| crystal | symmetry | system | functional | formation energy [eV] |
|---|---|---|---|---|
| Ba6PtS5 | C2/m | neutral Ba interstitial, 36-atom cell, from the pure elements | MACE-MPA-0+D3(BJ) (machine-learned potential) | 2.76 |